DFT results

MnPt6Si (No. 123); MACE-MPA-0 (machine-learned potential) (remark: not the ground state); largest normal-mode wavenumber at the simulation cell's Brillouin-zone center 221.0 cm⁻¹